DFT results

HSE06 on r²SCAN geometries run on amorphous InGaZnO4 quenched at 270 K/ps, O atom (bonded to 2 In and 1 Zn; 2.28 Å from the defect) at an O vacancy holding one H (charge +1; as H on metal; the missing O was bonded to 1 In and 3 Zn; nearest metals Zn at 1.9 Å, Zn at 2.3 Å, In at 2.6 Å, Zn at 2.9 Å and Ga at 3.2 Å) (remark: such values missed their lab check; a learned potential made the glass; includes a lasting rearrangement of the glass) finished: NQCC C_Q for ¹⁷O = 6.05 MHz
HSE06 on r²SCAN geometries run on amorphous indium zinc oxide with an atomic In:Zn ratio of 1:1, O atom (bonded to 1 In and 2 Zn; 2.22 Å from the defect) at an O vacancy (charge +2; the missing O was bonded to 3 In and 2 Zn; nearest metals In at 2.0 Å, In at 2.4 Å, Zn at 2.5 Å, Zn at 2.7 Å and In at 2.7 Å) (remark: such values missed their lab check; a learned potential made the glass) finished: NQCC C_Q for ¹⁷O = 4.31 MHz
LAK on r²SCAN geometries run on amorphous In-Ga-Zn oxide (In:Ga:Zn = 1:3:2), O atom (bonded to 2 In and 1 Ga; 3.79 Å from the defect) at interstitial H (charge -1; as a hydroxyl; nearest metals Ga at 2.4 Å, Ga at 2.4 Å, In at 2.6 Å, In at 2.6 Å and Ga at 3.0 Å) (remark: such values missed their lab check; a learned potential made the glass; it may ionize in a larger cell; metals trap two of the electrons, and in HSE06 such forms are almost never as stable as charge +1) finished: NQCC C_Q for ¹⁷O = 4.04 MHz